{"formula": "Cs4AcU3Se8", "sg": "R-3m, No. 166", "xc": "r2SCAN+rVV10", "U 5f orbital occupancy per atom": 3.2, "DOS-weighted average of E − E_VBM over occupied U 5f states [eV]": -0.31, "Se 4p orbital occupancy per atom": 4.8, "DOS-weighted average of E − E_VBM over occupied Se 4p states [eV]": -3.35}
{"formula": "La3ThPa2N6", "sg": "C2/m, No. 12", "xc": "DFT-r2SCAN", "enthalpy of formation [eV per atom]": -1.74}